Within optB86b-vdW, Cu₂LaNi₃ (space group #191) is found to have a density of electronic states g(E) within roughly 0.2 eV on either side of the Fermi level of 0.575 states/eV per atom. Within PBEsol+U+SOC, La₂PtRu₃ (space group #166) is found to have a density of electronic states g(E) within roughly 0.2 eV on either side of the Fermi level of 0.758 states/eV per atom. Within LDA, PbSnTe₃Zn (space group #44) is found to have a density of electronic states g(E) within roughly 0.2 eV on either side of the Fermi level of 0.225 states/eV per atom. LiPtH (space group P4/mmm) was studied in optB88-vdW, where its density of electronic states g(E) within roughly 0.2 eV on either side of the Fermi level equals 0.140 states/eV per atom, its isotropically averaged Drude plasma energy equals 6.138 eV, its bare in-plane plasma frequency ω_p,ab equals 6.534 eV, its unscreened plasma frequency along c equals 5.258 eV, its product of resistivity and electron mean free path, averaged over directions equals 14.07 10⁻¹⁶ Ω m² and its in-plane ρ_0 × λ (⊥ c) equals 13.32 10⁻¹⁶ Ω m².